Calculations on Cs2WBr3Cl3 (R3m) (1 + 1 superlattice) with DFT (r2SCAN) (remark: doubtful) yield a density of electronic states g(E) within roughly 0.4 eV on either side of the Fermi level of 0.805 states/eV per atom. With DFT (PBEsol), we obtain for SrGaSi (Pmna) (2/2 SL) a density of electronic states g(E) within roughly 0.4 eV on either side of the Fermi level of 0.430 states/eV per atom. Calculations on rutile vanadium(IV) oxide with DFT (r2SCAN) yield a density of electronic states g(E) within roughly 0.4 eV on either side of the Fermi level of 0.445 states/eV per atom, a degree of spin polarisation around E_F of 99.97 % and a largest atomic spin magnetic moment of 0.915 μ_B. Calculations on TaNbCS (Imm2) with DFT (r2SCAN) yield a density of electronic states g(E) within roughly 0.4 eV on either side of the Fermi level of 0.168 states/eV per atom. Calculations on HfZrCN (Pm) (2/2 SL) with DFT (r2SCAN) yield a density of electronic states g(E) within roughly 0.4 eV on either side of the Fermi level of 0.234 states/eV per atom. Calculations on SrPt2 (Fd-3m) with DFT (PBEsol) (remark: doubtful) yield a density of electronic states g(E) within roughly 0.4 eV on either side of the Fermi level of 0.559 states/eV per atom. With DFT (PBEsol), we obtain for Ti2V2Si3Pd (Pmmm) a density of electronic states g(E) within roughly 0.4 eV on either side of the Fermi level of 0.715 states/eV per atom. Calculations on platinum with MS2 yield a density of electronic states g(E) within roughly 0.4 eV on either side of the Fermi level of 1.444 states/eV per atom, an intraband plasma frequency ω_p (isotropic average) of 9.023 eV and a (ρλ)_avg over directions of 3.488 10⁻¹⁶ Ω m². Experiment gives Pt (Fm-3m) a plasma energy of 5.1 eV. Calculations on calcium subnitride (R-3m) with DFT (PBEsol) yield a density of electronic states g(E) within roughly 0.4 eV on either side of the Fermi level of 0.309 states/eV per atom. With PBE+D3(BJ), we obtain for TiMoSe2S2 (P3m1) (4 + 4 superlattice) a density of electronic states g(E) within roughly 0.4 eV on either side of the Fermi level of 0.342 states/eV per atom. With DFT (LDA), we obtain for ZrScRu6C2 (P4/mmm) (1 + 1 superlattice) a density of electronic states g(E) within roughly 0.4 eV on either side of the Fermi level of 0.453 states/eV per atom. With DFT (PBEsol), we obtain for CuAgPdSn (P21) (2/2 SL) a density of electronic states g(E) within roughly 0.4 eV on either side of the Fermi level of 0.350 states/eV per atom. With DFT (LDA), we obtain for MnSSe (P2/m) a density of electronic states g(E) within roughly 0.4 eV on either side of the Fermi level of 0.562 states/eV per atom, a degree of spin polarisation around E_F of -21.55 % and a largest atomic spin magnetic moment of 2.608 μ_B. With DFT (PBEsol), we obtain for HfCo2Ge (P4/mmm) a density of electronic states g(E) within roughly 0.4 eV on either side of the Fermi level of 0.806 states/eV per atom. Calculations on CuRuRhNiAl4 (Pmm2) (1/1 SL) with DFT (LDA) yield a density of electronic states g(E) within roughly 0.4 eV on either side of the Fermi level of 0.429 states/eV per atom. Calculations on AlInGa2Sb4 (P222) (1/1 SL) with DFT (r2SCAN) yield a density of electronic states g(E) within roughly 0.4 eV on either side of the Fermi level of 0.378 states/eV per atom. Calculations on Ag2PdSn (Pmn21) with DFT (r2SCAN) yield a density of electronic states g(E) within roughly 0.4 eV on either side of the Fermi level of 0.328 states/eV per atom. Calculations on CoPdNi2Ge2Si2 (Pm) (2 + 2 superlattice) with DFT (PBEsol) yield a density of electronic states g(E) within roughly 0.4 eV on either side of the Fermi level of 0.305 states/eV per atom. Calculations on TaNbS2Te2 (P3m1) with r2SCAN+D3(BJ) (remark: doubtful: the average over energy may be far from the value at the Fermi level itself, and can even change the other way) yield a density of electronic states g(E) within roughly 0.4 eV on either side of the Fermi level of 0.704 states/eV per atom. Calculations on Nb2Mo4IrPt (Pm) with DFT (r2SCAN) yield a density of electronic states g(E) within roughly 0.4 eV on either side of the Fermi level of 0.991 states/eV per atom. Calculations on CoRuO3 (R3c) with DFT (PBE) (remark: not the ground state) yield a density of electronic states g(E) within roughly 0.4 eV on either side of the Fermi level of 1.001 states/eV per atom and a degree of spin polarisation around E_F of -9.09 %. With DFT (PBEsol), we obtain for AgAuNi2Pd2Sn2 (P3m1) (2/2 SL) a density of electronic states g(E) within roughly 0.4 eV on either side of the Fermi level of 0.489 states/eV per atom. Calculations on TiZrN2 (C2/m) with DFT (r2SCAN) yield a density of electronic states g(E) within roughly 0.4 eV on either side of the Fermi level of 0.395 states/eV per atom. Calculations on AlInB2Sb4 (P-4m2) (1/1 SL) with r2SCAN+D3(BJ) yield a density of electronic states g(E) within roughly 0.4 eV on either side of the Fermi level of 0.079 states/eV per atom. Calculations on NbWS2Se2 (Pm) (2/2 SL) with PBE+D3(BJ) yield a density of electronic states g(E) within roughly 0.4 eV on either side of the Fermi level of 0.357 states/eV per atom. With DFT (PBE), we obtain for PtAgCu2 (P4/mmm) a density of electronic states g(E) within roughly 0.4 eV on either side of the Fermi level of 0.313 states/eV per atom. With GFN1-xTB (tight binding), we obtain for NbMoSe4 (P-6m2) a density of electronic states g(E) within roughly 0.4 eV on either side of the Fermi level of 0.550 states/eV per atom. With DFT (PBEsol), we obtain for fcc ruthenium metal a density of electronic states g(E) within roughly 0.4 eV on either side of the Fermi level of 1.049 states/eV per atom. With rSCAN, we obtain for CoNiGe4 (P4/mmm) a density of electronic states g(E) within roughly 0.4 eV on either side of the Fermi level of 0.299 states/eV per atom. Calculations on Au3CuSb4 (P2/m) with DFT (PBEsol) yield a density of electronic states g(E) within roughly 0.4 eV on either side of the Fermi level of 0.422 states/eV per atom. With r2SCAN+rVV10, we obtain for PdRh (P4/mmm) (1/1 SL) a density of electronic states g(E) within roughly 0.4 eV on either side of the Fermi level of 1.587 states/eV per atom, an intraband plasma frequency ω_p (isotropic average) of 7.901 eV, an in-plane Drude plasma frequency of 7.904 eV, a ħω_p,c of 7.895 eV, a (ρλ)_avg over directions of 4.122 10⁻¹⁶ Ω m² and an in-plane ρ_0 × λ (⊥ c) of 4.262 10⁻¹⁶ Ω m². With DFT (LDA), we obtain for CoPtNi (Imm2) (remark: doubtful: the average over energy may be far from the value at the Fermi level itself, and can even change the other way) a density of electronic states g(E) within roughly 0.4 eV on either side of the Fermi level of 1.145 states/eV per atom.